Calculated properties

Calculations on an O vacancy with added S near the interface of amorphous HfO2 on amorphous In2O3 (2.4 Å into the amorphous In2O3 from interface 1) with HSE06 hybrid DFT (remark: one site in one model; a metastable level; the glass itself may hold the carrier; includes a wider rearrangement of the stack; its depth differs with its charge; this method missed its lab check) yield a Fermi level above the amorphous In$_{2}$O$_{3}$ VBM at which charge states +1 and 0 have equal formation energy of 0.96 eV.